Simulation summary

Formula	Space group	Case	Functional	Remark	Result
YPdTl	P-62m	r2SCAN structure	LAK	-	ballistic conductance per area (across the (0001) plane) 0.539 ×10¹⁵ S/m²; ballistic conductance per area (across the (10-10) plane) 0.238 ×10¹⁵ S/m²; ballistic conductance per area (across the (11-20) plane) 0.239 ×10¹⁵ S/m²; ballistic conductance per area (across the (10-11) plane) 0.514 ×10¹⁵ S/m²
wz-GaN:Ca,Ge with 25% Ca and 25% Ge as percentages of all cation sites	-	zero stress, one Ga₂₄Ca₁₂Ge₁₂N₄₈ special quasirandom structure (SQS)	DFT (PBEsol)	not checked against measurements	electromechanical coupling kt² 4.3 %
zinc-blende gallium(III) arsenide	-	Sn at the As position, charge -1, atom: Sn with 4 Ga at 2.53 to 2.54 Å, part of the defect	r2SCAN meta-GGA	-	Bader charge of Sn (ground state) -0.07 e
Al-terminated RuAl(210) surface, CsCl structure type, atomically flat and clean	-	smallest surface unit cell	r²SCAN + Boltzmann transport	this method missed its lab check on pure metals	diffuseness 1 - p of electron scattering (share of drift momentum lost, 0 if specular) 0.568; added resistivity times thickness per surface of a thick film (averaged over current directions) 5.74 μΩ cm nm; added resistivity times thickness per surface of a thick film (current along [001]) 1.05 μΩ cm nm; added resistivity times thickness per surface of a thick film (current along [1-20]) 10.42 μΩ cm nm; diffuseness 1 - p of electron scattering (share of drift momentum lost, 0 if specular) (before relaxation) 0.589; added resistivity times thickness per surface of a thick film (if it were fully diffuse) 10.10 μΩ cm nm
adsorbed CH₃NCH₂ on Cu(111)	-	-	optB88-vdW//rev-vdW-DF2	the same calculation in rev-vdW-DF2 missed its lab check	adsorption energy (negative if bound) -0.83 eV; formation energy (against CH4(g), NH3(g) and H2(g)) 2.22 eV
α-Al2O3	R-3c	Ga on Al's site, charge +1, spin 1/2, about C1 symmetry, nucleus: O with 3 Al at 1.85 to 2.03 Å, with the most spin	PBEsol on HSE06 geometries	-	isotropic ¹⁷O hyperfine coupling a -24.2 MHz; axial ¹⁷O hyperfine coupling b (A∥ = a + 2b) -64.2 MHz; quadrupole coupling eQVzz/h of ¹⁷O -6.46 MHz; net spin on the atom (in its Voronoi cell) 0.412 electrons
fluorinated wurtzite ZnO(10-10), with 11.9 F per nm²	-	reaction Zn(DME)* + 2 F* → Zn vacancy + ZnF2(DME)(g) (DME = 1,2-dimethoxyethane) at a top Zn atom (originally bonded to 4 F and 1 O), 1.34 nm² cell	ωB97M-V//r²SCAN+rVV10	not checked against measurements; the surface is metastable, as it has a lower form	desorption energy of the etch product 2.91 eV
scission of chemisorbed CH₃NC(CH₃)N into adsorbed CH₃CNCH₃ and adsorbed N on CsCl-type RuSi(110) with Ru/Si termination	-	-	rev-vdW-DF2	this method missed its lab check	activation barrier from the adsorbed reactant 0.54 eV
wurtzite GaN with Ca on 12.5% of the cation sites and compensating vacancies on 4.17% of the N sites	-	stress-free, one quasi-random Ga42Ca6N46 cell, single domain	r2SCAN meta-GGA	the same calculation in r2SCAN+rVV10 missed its lab check; the gap is narrow, which makes responses unsure	piezoelectric constant d33 7.8 pm/V; piezoelectric constant d31 -4.0 pm/V; piezoelectric constant d15 -5.1 pm/V; piezoelectric constant d33,f of a clamped film (along c) 5.11 pm/V
molybdenum film growth reaction MoO₂Cl₂(g) + 3 CH₃CH(CH₃)OH(g) → Mo(s) + 3 CH₃C(CH₃)O(g) + 2 HCl(g) + 2 H₂O(g)	-	-	ωB97M(2) with measured sublimation enthalpies	the same calculation in ωB97M-V missed its lab check	reaction enthalpy at 298 K 1.63 eV
silylated SiO₂ (α-cristobalite, (101) face) with 2.4 –OSi(CH₃)₃ and 2.4 residual OH per nm²	-	C atom (in C5H10O2; bonded to 4 C) of reacted tBuCOOH (turned into C6H13O2 (with CH3 from the slab, on Si)), 0.61 nm⁻² coverage	r²SCAN ΔSCF on r²SCAN+rVV10 geometries	its lab check passed, but had no case like this; one of several forms of this termination; other products may be lower	core-level C 1s binding energy (from the vacuum level of the adsorbate-free surface, calibrated to one measured line) 290.20 eV
gaseous Mo(EtCp)H2	-	name: (ethylcyclopentadienyl)dihydridomolybdenum	r²SCAN-D4//ωB97X-D3(BJ)	not checked against measurements; a ground state's spin is unsure	adiabatic electron affinity 1.07 eV; anion vertical detachment energy 1.24 eV